{"formula": "ordered Ga₀.₂Al₀.₈P₀.₄Sb₀.₅As₀.₁", "sg": "C2", "xc": "DFT (PBEsol)", "energy of formation [eV per atom]": -0.24}
{"formula": "ZnInPS", "sg": "R3m", "xc": "r2SCAN+D3(BJ)", "energy of formation [eV per atom]": -0.63}
{"formula": "V₄FeGe₃", "sg": "I4/mcm", "xc": "MACE-MPA-0 (machine-learned potential)", "energy of formation [eV per atom]": -0.31}
{"formula": "Na₂LiCoH₆", "sg": "Fm3̄m", "xc": "DFT (PBEsol)", "energy of formation [eV per atom]": -0.31}